DFT results

In₃B₂PAs₄ (Imm2); MS1; density of states within about 0.2 eV of the Fermi energy: 0.020 states/eV per atom